Task: estimate the rev-vdW-DF2 result for the band of the Si-Si stretch of SiH3 bonded to Si (mixed with the motion of the slab's own bonds; 2 modes per cell) at the reacting site after the step Si2H6(g) → SiH3* + SiH3* (at the two atoms of one dimer (bare Si and bare Si)) on otherwise hydrogen-passivated Si0.75Ge0.25(001)-2×1 surface (2.4 nm² surface cell) (remark: not checked against measurements; the product may have lower forms).
Answer: infrared band strength per cell for out-of-plane polarisation 0.0 km/mol

Q: What does HSE06 give for C incorporated on the O sublattice (C_O) in monoclinic zirconia in P21/c, No. 14 (O site in a shell of 3 Zr, mean radius 2.09 Å, charge states +5 and +4 with net moments of 1 μB and 0 μB respectively, the +4 state being metastable) (remark: it has rearranged away from the named sites; one charge is never the lowest (negative U); the host also self-traps holes; such barriers missed their lab check, and real ones can be far lower)?
A: The classical barrier for hole capture at charge state +4 (configuration-coordinate diagram) is 0.16 eV and the nonradiative hole capture barrier in the Marcus approximation, charge state +4 before capture is 0.13 eV.

Task: estimate the HSE06 result for the Mg-S pair (Mg_Hf–S_O) in monoclinic hafnium oxide in P21/c, No. 14 (charge -1, spin 1/2, on the O site with 3 Hf at a mean 2.08 Å, about C1 symmetry, nucleus: Hf with 7 O at 2.05 to 2.27 Å and 1 S at 2.88 Å, 2.88 Å from the atom with the most spin) (remark: this charge is never the stable one).
Answer: net unpaired spin inside the atomic Voronoi polyhedron -0.009 electrons, net p-electron spin within the atom's projector augmented-wave sphere -0.001 electrons and atomic d spin population ρd (PAW sphere) -0.008 electrons

Task: estimate the r²SCAN result for B on Al's site next to Be on Al's site in wurtzite AlN in P63mc (charge 0, C1 symmetry, local vibrational mode: the only one, in a phonon gap).
Answer: modal KE fraction (N neighbour, 1.71 Å from defect Be) 0.02

Q: What does ωB97X-D3(BJ) give for the transition state for the protolysis reaction Ti(CH3)Cl3 + (CH3)3CNH2 → Ti((CH3)3CNH)Cl3 + CH4 in the gas phase (on the singlet potential energy surface)?
A: The length of the breaking Ti–C bond is 2.36 Å, the Mayer bond order of the scissile titanium–carbon bond is 0.66, the length of the breaking H–N bond is 1.29 Å, the Mayer bond order of the scissile hydrogen–nitrogen bond is 0.34, the d(Ti–N) of the forming bond is 1.99 Å and the Mayer bond order of the incipient Ti···N bond is 0.74.

Q: What does transition-state theory with Eckart tunneling on ωB97M-V//ωB97X-D3(BJ) give for the reaction Ir(CH2CHCH2)(CO)3(g) + SiH3N(CH3)2(g) → Ir(N(CH3)2)(CO)3(g) + SiH3CH2CHCH2(g) (ligand exchange) (remark: not checked against measurements; a far lower saddle may exist)?
A: The log10 P_rxn (per collision, T = 100 °C, high-pressure limit) is -25.1, the log10 P_rxn (per collision, T = 200 °C, high-pressure limit) is -21.4, the log10 P_rxn (per collision, T = 300 °C, high-pressure limit) is -19.0 and the log10 P_rxn (per collision, T = 400 °C, high-pressure limit) is -17.3.

Q: What does rev-vdW-DF2 give for the band of the bend of OH bonded to three Ti (2 modes per cell) at the reacting site before the step O-H* + SiMe3(NMe2) → O-SiMe3* + HNMe2 on TiN(111) capped by a complete O layer occupying the sites the next N layer would take, one O in three bearing H (0.9 nm² surface cell) (remark: not checked against measurements; an idealized termination)?
A: The infrared band strength per cell for out-of-plane polarisation is 0.0 km/mol.

Task: estimate the HSE06 at r²SCAN's lattice result for the P-S pair (P_In–S_P) in indium phosphide (charge +1, C3v symmetry, local vibrational mode: the 2nd highest of 6 found about its light atoms) (remark: further local modes may be missing).
Answer: harmonic vibrational frequency (64-site supercell, single k-point) 375 cm⁻¹

Q: What does HSE06 give for a Ga vacancy near the interface of Si3N4 on the polar faces of Al0.25Ga0.75N (site 0.7 Å inside Al0.25Ga0.75N from interface 1, where the metal face (0001) of Al0.25Ga0.75N meets Si3N4, with 4 N nearest neighbours) (remark: one site in one model; includes a wider rearrangement of the stack; not converged with the cell's size; this method missed its lab check)?
A: The +3/+1 CTL referenced to the VBM of amorphous Si3N4 is 0.17 eV and the CTL (+3/+1) depth below the a-Si3N4 CBM is 4.27 eV.

Task: estimate the HSE06 result for the Al-La pair (Al_Zr–La_Hf) in ordered Hf0.5Zr0.5O2 in Pc, No. 7 (polar orthorhombic phase, Hf and Zr in alternate (001) planes, charge -1, spin 1/2, about C1 symmetry, nucleus: Hf with 7 O at 2.05 to 2.27 Å, 2.11 Å from the atom with the most spin) (remark: this charge is never the stable one; the isotropic part lacks core polarization).
Answer: isotropic hyperfine coupling constant of ¹⁷⁷Hf -23.7 MHz and ¹⁷⁷Hf anisotropic hyperfine parameter b (A∥ = a + 2b) 0.47 MHz

Q: What does r²SCAN give for the 12 non-hydroxyl O atoms (those within 4 Å of the defect) at interstitial H (charge +1; as a hydroxyl; nearest metals Ga at 2.4 Å, Ga at 2.5 Å, Zn at 2.5 Å, Ga at 2.6 Å and Ga at 3.4 Å) in amorphous Ga-Zn-O with Ga:Zn = 2:1 (remark: not checked against measurements; a learned potential made the glass; includes a lasting rearrangement of the glass; without the cell's charged background, about 0.2 eV higher per unit of positive charge)?
A: The average O 1s XPS binding-energy shift (initial-state approximation, referenced to the same atoms without the defect) is 0.00 eV.

Task: estimate the ωB97M-V/SMD//B3LYP-D4 result for the first transition state in the aqueous cleavage of the Nb-N bond of NbO(OH)2-NHNbO(OH)2 (a cluster model of the oxidised surface of a nitride of Nb) by F⁻ (3 further explicit waters, etchant at 1 mol/L, a path on which the metal first binds the new group; at this point: Nb-F forms).
Answer: Wiberg index of the developing Nb···F bond 0.08

Task: estimate the HSE06 result for Sb on Ga's site in zinc-blende GaP in F-43m (net spin 0 μB at charge 0 and 1 μB at charge -1) (remark: such values missed their lab check).
Answer: structural relaxation energy of the q = 0 state from the atomic positions of the q = -1 state 0.27 eV, Huang–Rhys factor in charge state 0, starting from the geometry of charge state -1 18, ħω_eff, charge state q = 0, along the 0/-1 configuration coordinate 14 meV, ħω_eff, charge state q = -1, along the 0/-1 configuration coordinate 10 meV and 0 K emission peak width (FWHM) for capture of a VBM hole by the -1 charge state 0.11 eV

Q: What does PBEsol ΔSCF on r²SCAN+rVV10 geometries give for a surface Si atom (bonded to 4 Co and 2 Si, and to Nb of the adsorbate; 1.6 Å below the adsorbate-free surface's top heavy atom) beside reacted NbCl5 (split into Cl3Nb (on Co and Si) and 2 × Cl (on Si)) on adsorbate-free (111) surface of CoSi2 with Si/Co/Si as its top three atomic layers (at a coverage of 0.91/nm²) (remark: its lab check passed, but had no case like this; other products may be lower)?
A: The Si 2p3/2 binding energy (referenced to the Fermi level, calibrated to one measured line) is 99.50 eV and the Si 2p3/2 binding energy shift relative to the substrate peak is -0.08 eV.

Task: estimate the r²SCAN result for the Si PKA in silica (alpha-quartz phase, 4 bonds to O, simulation cell of 180 atoms at 0 K, initial velocity roughly 3° from [11-20] and 56° from head-on to a bonded neighbour, Si atom 4.9 Å forward along that line and 0.3 Å off it, one run with recoil energy 35.7 eV) (remark: not checked against measurements).
Answer: total formation energy of the relaxed residual defects 6.78 eV

Q: What does HSE06 give for the Sn-vacancy pair (Sn_Zn–V_Zn) in zinc oxide (most stable configuration of each charge state) (remark: not checked against measurements)?
A: The CTL (+1/0) referenced to the valence band edge, cell volume changed hydrostatically by +1.5% is 0.555 eV, the ε(+1/0) − E_VBM at -2% biaxial (001) strain is 0.468 eV, the ε(+1/0) − E_VBM at +2% biaxial (001) strain is 0.571 eV, the CTL (+1/0) from the valence band edge at -1% strain, [100] uniaxial loading, most favourable orientation is 0.492 eV and the CTL (+1/0) from the valence band edge at +1% strain, [100] uniaxial loading, most favourable orientation is 0.504 eV.

Q: What does r²SCAN give for an O atom (bonded to 1 In and 2 Ga; 3.30 Å from the defect) at an O vacancy (charge +2; the missing O was bonded to 1 In and 2 Ga; nearest metals Ga at 2.1 Å, Ga at 2.4 Å, Ga at 2.8 Å, In at 3.2 Å and Ga at 3.4 Å) in amorphous In-Ga oxide (In:Ga = 1:2) (remark: such values missed their lab check; a learned potential made the glass; includes a lasting rearrangement of the glass; the sign means little, as η is near 1)?
A: The ¹⁷O quadrupole coupling constant (C_Q) is 4.11 MHz and the ηQ is 0.92.

Task: estimate the HISS result for nitrogen substituting for oxygen near the interface of amorphous HfO2 on amorphous InGaZn4O7 (mixed Ga/Zn coordination (1 Ga, 3 Zn), 2.9 Å inside a-InGaZn4O7 from interface 2) (remark: one site in one model; includes a wider rearrangement of the stack; not converged with the cell's size; its depth differs with its charge; the same calculation in HSE06 missed its lab check).
Answer: +5/+4 CTL referenced to the VBM of amorphous InGaZn4O7 1.33 eV

Task: estimate the r²SCAN on HSE06 geometries result for the C-Si pair (C_O–Si_Al) in alpha-alumina in R-3c, No. 167 (charge 0, spin 1/2, about C1 symmetry, nucleus: Al with 5 O at 1.86 to 2.04 Å and 1 C at 2.00 Å, 2.0 Å from the atom with the most spin) (remark: the isotropic part lacks core polarization).
Answer: ²⁷Al Fermi contact coupling A_iso 29.0 MHz and ²⁷Al anisotropic hyperfine constant b (A∥ = a + 2b) 4.84 MHz

Q: What does r²SCAN give for Sr_i in amorphous La2O3 (q = +2, average of the lowest-energy sites of the cells) (remark: a learned potential made the glass)?
A: The electrons lost by Sr according to Bader charge analysis is 1.58 e and the net magnetic moment (spin) is 0.0 μB.

Task: estimate the HSE06 on r²SCAN geometries result for an O atom (bonded to 1 Ga and 2 Zn; to 1 Ga and 3 Zn without the defect; 2.91 Å from the defect) at an O vacancy (charge +2; the missing O was bonded to 1 Ga and 3 Zn; nearest metals Zn at 2.1 Å, Zn at 2.3 Å, Zn at 2.5 Å, Ga at 3.1 Å and Zn at 3.3 Å) in amorphous Ga-Zn-O with Ga:Zn = 1:2 (remark: such values missed their lab check; a learned potential made the glass; includes a lasting rearrangement of the glass).
Answer: ¹⁷O quadrupole coupling constant (C_Q) 4.35 MHz

Q: What does HSE06-D3(BJ)//r²SCAN+rVV10 give for the etch step *AsH + HBr(g) → Br (on 1 In) + *AsH-H (HBr splitting its H-Br bond; once the site has reacted with 1 HBr) on clean In0.5Ga0.5As(110) surface (cell area 1.46 nm²) (remark: its k-points omit Γ, so the gap may be too wide; the alloy is an ordered stand-in)?
A: The computed band gap of the thin slab before the reaction step, including surface states is 2.00 eV, the pre-reaction highest occupied energy level of the slab with respect to vacuum is -5.78 eV, the vacuum-referenced lowest unoccupied eigenvalue of the slab prior to the step is -3.78 eV, the computed gap between the highest occupied and lowest unoccupied levels of the thin slab at the TS, including surface states is 1.94 eV and the computed gap between the highest occupied and lowest unoccupied levels of the thin slab with adsorbed products, including surface states is 1.97 eV.

Task: estimate the r²SCAN+rVV10 result for a top Cu atom (originally bonded to 1 O) carrying 1 CF3COO (the surface has 1 H on its O atoms) on clean Cu2O(111) (1.24 nm² supercell).
Answer: Bader charge q of the copper atom 0.60 e, net Bader charge of all ligands -0.73 e, Δz of the Cu atom (positive outward) 0.43 Å, d_min(Cu–surface) 1.85 Å and number of surface bonds retained by the Cu atom 1

Task: estimate the r²SCAN result for Ni migration by the vacancy mechanism in TiSi2 in Cmcm (on Si's site, paired with a vacancy of Si, axes a < c < b) (remark: this method missed its lab check).
Answer: extrinsic diffusion activation energy (fixed vacancy concentration) 1.65 eV

Q: What does RPBE//rev-vdW-DF2 give for dissociation of adsorbed C2H4 into 2 adsorbed CH2 on the Al/Ru-terminated RuAl(110) surface (remark: not checked against measurements)?
A: The reaction energy E_rxn, non-interacting separate adsorbates is 0.37 eV.

Q: What does r²SCAN+rVV10 give for wurtzite AlN with Zn on 8.33% of the cation sites and Zr on 8.33% of the cation sites ((0001) film at -3% biaxial strain, one quasi-random Al40Zn4Zr4N48 cell, uniform polarization reversal through the layered hexagonal structure)?
A: The mean displacement of the anion sublattice relative to the cation sublattice is 1.274 Å and the anion effective charge Z_eff averaged over its displacement is -2.89 e.

Task: estimate the ωB97M-V//ωB97X-D3(BJ) result for an intermediate of the gas-phase protolysis TaI5 + HN(CH3)2 → Ta(N(CH3)2)I4 + HI (singlet PES, new Ta–N bond alongside the initial H–N bond, without any other reacting bonds) (remark: not checked against measurements).
Answer: ΔH(298 K) relative to separated reactants 7.8 kJ/mol

Q: What does r²SCAN+rVV10//rev-vdW-DF2 give for the reaction H2* → 2 H* on Si-terminated tetragonal WSi2(112) precovered with 12.1 O per nm² (1.24 nm² cell) (remark: not checked against measurements; the surface itself rearranges; the layer rearranges into a higher form than its reference, and a lower one may exist; may include a further rebuilding of the surface; the products may have a lower form, or attract)?
A: The reaction energy E_rxn, non-interacting separate adsorbates is -0.57 eV.

Task: estimate the RPBE//r²SCAN+rVV10 result for the reaction HfCp(NMe2)3 → Hf(C5H5)(NMe2)2* + NMe2* (dissociative adsorption) on clean buckled-dimer Si(100)-p(2×2) (1.18 nm² supercell) (remark: not checked against measurements).
Answer: E_ads before reaction (negative = bound) 0.08 eV

Q: What does PBE0-D3(BJ) on r²SCAN+rVV10 geometries give for the reaction As-As + HCl → As-Cl + H-As of one molecule with one As-As bond in As2Se3 in the amorphous state (typical single bond, r = 2.5 Å, attacked As (2 Se, 1 As), leaving As (2 Se, 1 As, at 89° and 101° to the bond)) (remark: not checked against measurements; a learned potential made the glass)?
A: The energy of the pre-reaction complex relative to the gas-phase molecule and the bare glass is 0.03 eV.

Task: estimate the harmonic transition-state theory on RPBE//rev-vdW-DF2 result for the reaction SiH4* + I* → SiH3* + HI* on Si-terminated Mo3Si(110) precovered with 5.9 I per nm² (1.35 nm² cell).
Answer: log₁₀(k1/s⁻¹), forward step, per site with θ = 1 for each adsorbed reactant, T = 200 °C -7.3, log₁₀(k1/s⁻¹), forward step, per site with θ = 1 for each adsorbed reactant, T = 300 °C -4.3 and log₁₀(k1/s⁻¹), forward step, per site with θ = 1 for each adsorbed reactant, T = 400 °C -2.2

Q: What does harmonic transition-state theory on rev-vdW-DF2 give for CH3CHCH2(ads) → CH3CHCH(ads) + H(ads) on Si-terminated Mo5Si3(110) (remark: this method missed its lab check on barriers)?
A: The lg(k_fwd/s⁻¹) at 200 °C is 6.2, the lg(k_fwd/s⁻¹) at 300 °C is 7.3, the lg(k_fwd/s⁻¹) at 400 °C is 8.1, the 300 °C reverse rate constant per site at unit coverages, log10(k/s⁻¹) is 7.0 and the reactive sticking coefficient at 300 °C (log10) is 0.0.